Calculated properties

Formula & Case & Method & Remark & Result \\
\hline
SiFI2 adsorbate on a Si/Ti-terminated (131) slab of C54-type TiSi2 (bulk axes a < b < c) & - & rev-vdW-DF2 & this method missed its lab check & E_f (vs. HF(g), SiH4(g), HI(g), H2(g)) -5.14 eV \\
free pair of neutral technetium and iridium atoms & collision: head-on, energy: CM frame, electronic state: lowest found & scalar-relativistic CCSD(T) & not checked against measurements; lacks spin-orbit coupling, which matters here & r_min(E = 10 eV) 1.562 Å; r_min(E = 30 eV) 1.392 Å; r_min(E = 100 eV) 1.172 Å \\
Mo(CH2CHCH2)Cp(CO) adsorbed on Mo(110) & - & rev-vdW-DF2 & some starts fell apart, so it may be short-lived & shortest Mo_ads–Mo_surf distance 2.68 Å; shortest C-Mo distance (adsorbate C, surface Mo) 2.20 Å; shortest H-Mo distance (adsorbate H, surface Mo) 2.12 Å; shortest O-Mo distance (adsorbate O, surface Mo) 2.15 Å; longest carbon-carbon bond length in the adsorbate 1.50 Å; longest Mo–C bond in the adsorbed species 2.41 Å \\
F occupying the oxygen site in amorphous 1:3:6 In-Ga-Zn oxide & where the host O had one 1.93 Å bond to Ga and three bonds to Zn of 1.96, 1.99 and 2.05 Å & HSE06 hybrid DFT & a learned potential made the glass; not checked against measurements; one site in one model & (+1/-1) charge transition level below the CBM -0.83 eV \\